First-principles data

amorphous-state HfF$_{4}$, ligand transfer F* + Al(C2H5)3 → C2H5* + AlF(C2H5)2, which hands C2H5 to a top Hf atom (originally bonded to 6 F), A = 1.39 nm² per surface cell by RPBE//r2SCAN+rVV10 (remark: not checked against measurements; one site of one small amorphous model) => ΔE$_{min}$ of the bound states found relative to the separated reactants -0.07 eV, E(separated products) − E(most strongly bound state found) 0.41 eV